According to GGA-PBEsol, a neutral vacant Zn site (site 1 of 7) in MgZn7S5Se3 (Cm) (32-site supercell, all Δμ = 0 relative to the elemental phases) (remark: doubtful) has an E_f of 3.6 eV.

According to vdW-DF, a neutral Cu vacancy (4-fold site) in CaCu2P2 (P4/nmm) (30-atom cell, from the pure elements) (remark: doubtful: it includes the strain energy of another functional's geometry) has an E_f of 0.7 eV.

According to PET-MAD-S 1.6+D3(BJ) (machine-learned potential), a neutral Se-on-Te antisite (site 4 of 4) in In3Ga5Te4Se4 (Pm) (32-atom cell, from the pure elements) has an E_f of -0.4 eV.

According to GGA-PBEsol, a neutral Cu interstitial in Ge5Si2C (Cmm2) (32-site supercell, all Δμ = 0 relative to the elemental phases) has an E_f of 0.9 eV.